Calculated properties

r2SCAN, of the electrons alone, at long wavelengths predicts that boron oxide in #5 has a birefringence magnitude of 0.083 and a n of 1.535. As measured, B2O3 (amorphous) has a refractive index of 1.465 (at 546.1 nm, 293 K). As measured, B2O3 (hexagonal, P3121) has a size of the birefringence of 0.033. r2SCAN, of the electrons alone, at long wavelengths predicts that RbTlI$_{3}$Br in #107 has a birefringence magnitude of 0.995. r2SCAN, of the electrons alone, at long wavelengths gives LiCuF4 in I4/mcm a birefringence magnitude of 0.142 and a n of 1.754. r2SCAN, of the electrons alone, at long wavelengths predicts that 2H-LiNbS$_{2}$ in #194 has a birefringence magnitude of 1.223 and a n of 3.405. r2SCAN, of the electrons alone, at long wavelengths predicts that Cs2I3Br in C2/m has a birefringence magnitude of 0.523 and a n of 1.921. r2SCAN, of the electrons alone gives Cs3RbAgI3 in R-3m a birefringence magnitude of 0.021 and a n of 1.961. r2SCAN, of the electrons alone, at long wavelengths predicts that sodium tetrachloropalladate in #123 has a birefringence magnitude of 0.181 and a n of 1.736. HSE06, of the electrons alone, at long wavelengths gives double perovskite Cs$_{2}$AgInF$_{6}$ in #225 a birefringence magnitude of 0.000 and a n of 1.530. r2SCAN, of the electrons alone, at long wavelengths predicts that ScC$_{2}$O$_{3}$ in #12 has a birefringence magnitude of 0.265 and a n of 1.912. r2SCAN, of the electrons alone, at long wavelengths predicts that Na$_{3}$Al(PO$_{4}$)$_{2}$ in #116 has a birefringence magnitude of 0.001 and a n of 1.471. HSE06, of the electrons alone, at long wavelengths gives bismuth tungstate in #42 a birefringence magnitude of 0.044 and a n of 2.250. r2SCAN, of the electrons alone, at long wavelengths gives Pb$_{3}$I$_{2}$Cl$_{4}$ in #166 a birefringence magnitude of 0.160 and a n of 2.182. r2SCAN, of the electrons alone, at long wavelengths predicts that K$_{2}$Li$_{2}$Be$_{3}$F$_{10}$ in #43 has a birefringence magnitude of 0.004 and a n of 1.350. HSE06, of the electrons alone, at long wavelengths predicts that 3R-AgScO$_{2}$ has a birefringence magnitude of 0.085 and a n of 2.188. HSE06, of the electrons alone, at long wavelengths predicts that Mg3TeO6 in R-3 has a birefringence magnitude of 0.013 and a n of 1.737. r2SCAN, of the electrons alone gives TlHgF$_{2}$ in #12 a birefringence magnitude of 0.280 and a n of 2.108. r2SCAN, of the electrons alone, at long wavelengths gives ZrOF$_{2}$·2H$_{2}$O in #58 a birefringence magnitude of 0.346 and a n of 1.646. r2SCAN, of the electrons alone, at long wavelengths gives LiCuSb$_{2}$S$_{4}$ in #11 a birefringence magnitude of 0.385 and a n of 3.099. r2SCAN, of the electrons alone, at long wavelengths gives Bi$_{2}$TeO$_{6}$ in #64 a birefringence magnitude of 0.114 and a n of 2.326. r2SCAN, of the electrons alone, at long wavelengths predicts that lithium hexafluorophosphate in #148 has a birefringence magnitude of 0.009 and a n of 1.304. r2SCAN, of the electrons alone, at long wavelengths gives BaAgSb in #194 a birefringence magnitude of 0.814 and a n of 3.534. r2SCAN, of the electrons alone, at long wavelengths gives HgSbS3 in P-1 a birefringence magnitude of 0.379 and a n of 3.060. r2SCAN, of the electrons alone, at long wavelengths gives Rb$_{3}$Au$_{3}$P$_{2}$ in #166 a birefringence magnitude of 0.531 and a n of 2.607. HSE06, of the electrons alone, at long wavelengths gives K2HgO2 in I4/mmm a birefringence magnitude of 0.203 and a n of 1.672.